| Compound | Space group | System | Theory | Remark | Result |
|---|---|---|---|---|---|
| aqueous-phase reaction in which H2O2 oxidizes the Si-H bond of a Si(GeH3)2(SiH3)-H cluster used to model SiGe | - | stepwise oxidation mechanism, 3 additional explicit waters, etchant concentration 1 mol/L | PBE0-D3(BJ)/SMD//B3LYP-D4 | this method missed its lab check; the change with temperature is unreliable | log10 of the Eyring rate per bond in s⁻¹ (80 °C, 1 mol/L of etchant) -7.9 |
| H2O adsorbed on Ge(111), with one H on each top Ge atom | - | coverage 0.80 per nm², intact | r²SCAN+rVV10 | - | shortest nonbonded distance from adsorbate O to surface H 2.63 Å; largest change in O-H bond length on adsorption 0.002 Å |
| Ga2O3 in the amorphous state | - | O atom (bonded to 3 Ga; 3.87 Å from the defect) at interstitial H (charge +1; as a hydroxyl; nearest metals Ga at 2.4 Å, Ga at 2.5 Å, Ga at 2.6 Å, Ga at 2.7 Å and Ga at 3.2 Å) | LAK on r²SCAN geometries | such values missed their lab check; a learned potential made the glass | quadrupole coupling C_Q of ¹⁷O 4.87 MHz |
| gaseous GeF(OH)3 | - | - | PBE0-D3(BJ) | - | dipole moment 1.00 D; HOMO energy -9.68 eV; calculated HOMO-LUMO gap 8.58 eV; zero-point energy 114.4 kJ/mol; standard entropy at 298 K 366 J/(mol K); harmonic wavenumber of the strongest infrared band 3900 cm-1 |
| W2B | I4/mcm | r2SCAN structure | PBEsol + Boltzmann transport with a constant relaxation time | the same calculation in r2SCAN missed its lab check on Hall coefficients for a constant mean free path; the lattice has imaginary phonons at 295 K in one or more functionals | ordinary weak-field Hall coefficient at 295 K (negative if electron-like) (field along a) -2.54 ×10⁻¹⁰ m³/C; ordinary weak-field Hall coefficient at 295 K (negative if electron-like) (field along c) -1.73 ×10⁻¹⁰ m³/C; ordinary weak-field Hall coefficient at 295 K (negative if electron-like) (averaged over directions) -2.27 ×10⁻¹⁰ m³/C |
| a-InGaZnO4 (cooling rate 270 K/ps) | - | Zn atom (with a share of the trapped electrons; neighbours O at 1.91, 2.00 and 2.36 Å; nearest metal Zn at 2.50 Å; 1.67 Å from the defect) at an O vacancy holding one H (charge -1; as H on metal; the missing O was bonded to 1 In, 1 Ga and 2 Zn; nearest metals Zn at 1.7 Å, Zn at 1.8 Å, Ga at 1.8 Å, In at 2.6 Å and Zn at 3.3 Å) | HSE06 on r²SCAN geometries | such values missed their lab check; a learned potential made the glass; it may ionize in a larger cell; metals trap two of the electrons, and in HSE06 such forms are almost never as stable as charge +1 | quadrupole coupling C_Q of ⁶⁷Zn 33.8 MHz; field-gradient asymmetry η 0.77 |
| Si3N4 in the amorphous state | - | one Ne atom, lowest-energy solute site in one amorphous cell, centred 2.43 Å from the nearest atom of the solute-free host, minimum solute–host separation r(Ne–N) = 2.50 Å | r²SCAN+rVV10 | not checked against measurements; a learned potential made the glass | solution energy (from the free gas, negative if bound) 0.27 eV; zero-point correction to the solution energy 0.03 eV |
| a Si dangling bond (backed by three O) near the interface of SiO2 on Si(001) (model 2) | - | 2.6 Å into the amorphous SiO2 from interface 1, total charge 0, reaction: Si-H + NH3 → Si-NH2 + H2 | HSE | one path at one site in one model; an end point may not be fully relaxed; not checked against measurements | energy of the initial state relative to the neutral passivated site alone and NH3 in the gas 0.03 eV; energy of the final state relative to the neutral passivated site alone and NH3 in the gas -0.10 eV |
| unsaturated bond on a Si atom bonded to three N atoms, close to the interface of Si3N4 on the polar faces of Al0.25Ga0.75N | - | 5.1 Å into the amorphous Si3N4 from interface 2, the N face, (000-1), of Al0.25Ga0.75N against Si3N4, total charge 0, reaction: Si-H + HF → Si-F + H2 | RPBE + transition-state theory with a kT/h prefactor | one path at one site in one model; not checked against measurements | log10 of the zero-point-corrected forward rate per second (at 125 °C) -5.3; log10 of the zero-point-corrected forward rate per second (at 400 °C) 2.3; log10 of the zero-point-corrected reverse rate per second (at 125 °C) 6.6; log10 of the zero-point-corrected reverse rate per second (at 400 °C) 9.4 |
| the reaction Sc(Cp)* → Sc(cyclo[CCHCHCHCH])* + H* on Al/Sc-terminated Al3Sc(111) precovered with 13.8 Al per nm² | - | 1.16 nm² cell | RPBE//rev-vdW-DF2 | - | activation barrier from the adsorbed reactant 1.98 eV; energy of the transition state less that on the clean surface, both relative to the gas 0.81 eV |
| B3ClLa2 | P-6m2 | at the r2SCAN equilibrium geometry | r²SCAN with spin–orbit coupling | - | ballistic conductance per area (across the (0001) plane) 0.195 ×10¹⁵ S/m²; ballistic conductance per area (across the (10-10) plane) 0.165 ×10¹⁵ S/m²; ballistic conductance per area (across the (11-20) plane) 0.165 ×10¹⁵ S/m²; ballistic conductance per area (across the (10-11) plane) 0.186 ×10¹⁵ S/m² |
| monolayer WSe2 on a polar monolayer of α-In2Se3-type In2S3 | - | 2×2 on √3×√3 cells, rotated by 30°, the polar layer strained to fit, the polar layer's dipole away from WSe2, which lies on its sixfold side | rev-vdW-DF2 | not checked against measurements; rough, as the gap is nearly or fully closed | valence band maximum relative to the vacuum above -5.326 eV; conduction band minimum relative to the vacuum above -5.330 eV |